Simulation summary

[rev-vdW-DF2//r2SCAN+rVV10] clean Cu2O(111) slab, reaction Cu* + WF6(g) → [1 W in Cu's place, with 5 F adsorbed]* + CuF(g) at a top Cu atom (originally bonded to 1 O), surface unit cell of 1.24 nm² (remark: not checked against measurements; another spin state is close in energy; its electronic state is in doubt; the new atom lies far from the old one's site): ΔE_rxn of the conversion = 1.46 eV
[RPBE//r2SCAN+rVV10] clean (010) facet of β-Ga2O3, reaction Ga* + HfCl4(g) → [1 Hf in Ga's place, with 1 Cl adsorbed]* + GaCl3(g) at a top Ga atom (originally bonded to 3 O), surface unit cell of 1.37 nm² (remark: not checked against measurements; the surface is metastable, as it has a lower form): ΔE_rxn of the conversion = -2.26 eV
[r2SCAN+rVV10] a-HfO2 surface, no adsorbates, reaction Hf* + WCl6(g) → [1 W in Hf's place, with 2 Cl adsorbed]* + HfCl4(g) at a top Hf atom (originally bonded to 5 O), surface unit cell of 1.19 nm² (remark: not checked against measurements; one patch of a glass that a learned potential made): ΔE_rxn of the conversion = -3.42 eV
[HSE06-D3(BJ)//r2SCAN+rVV10] pristine monoclinic ZrO2(-111), reaction Zr* + TiCl4(g) → [1 Ti in Zr's place]* + ZrCl4(g) at a top Zr atom (originally bonded to 6 O), surface unit cell of 1.33 nm² (remark: not checked against measurements): ΔE_rxn of the conversion = 0.69 eV